| Formula | Space group | Method | Result |
|---|---|---|---|
| V2Ta3N5 | P-6m2, no. 187 | PBEsol | bulk modulus B_0 353 GPa |
| ordered InAs0.25P0.25Sb0.5 | I-4, no. 82 | r2SCAN | density 5.436 g/cc; avg. NN distance r_NN 2.652 angstrom; length of lattice vector a 6.285 angstrom; lattice constant c 12.51 angstrom; mean interatomic distance between arsenic and its 4 nearest neighbouring atoms 2.656 angstrom; mean interatomic distance between phosphorus and its 4 nearest neighbouring atoms 2.583 angstrom |